tetragonal VMn$_{2}$Si (P4/mmm, tetragonal), biaxially strained by +1.5% in the (001) plane
functional: PBEsol+DMFT
largest lasting moment of a d shell in the paramagnet: 0.425 μB
largest instantaneous moment of a d shell: 1.903 μB
mass enhancement of the quasiparticles: 1.511